V_O + 2H defect close to the interface of Al2O3 on In0.5Ga0.5As(001) with cation termination, depth 0.1 Å in In0.5Ga0.5As from interface 1, upper cation-terminated In0.5Ga0.5As(001)/Al2O3 interface | r²SCAN (remark: one site in one model; shallow levels aren't counted) | stable charge state q at EF = EV (In0.5Ga0.5As) 2 e | stable charge state at the CBM of In0.5Ga0.5As 0.00 e